Calculated properties

Within r²SCAN, monoclinic yttrium oxide is found to have a ΔH_f of -3.91 eV/atom. When Y2O3 (C) is measured, the formation enthalpy is -1905.3 kJ/mol (298 K).
monoclinic ordered Zr0.5Ti0.5O2 (space group Cm) was studied in rigid-ion Morse (force field), where its mean atomic volume equals 13.7 A^3/atom.
A boron-for-platinum substitution in tetragonal platinum(II) sulfide (1 in every 16 substituted) was studied in SevenNet-l3i5 (machine-learned potential), where its ΔE_sub equals 2.10 eV.
A (110)-oriented film of CuScY (approximately 12 Å thick, indexed in the unit cell of the ordered structure) was studied in r²SCAN, where its electronic DOS in a window of about ±0.2 eV centered on the Fermi energy equals 1.315 states/eV per atom.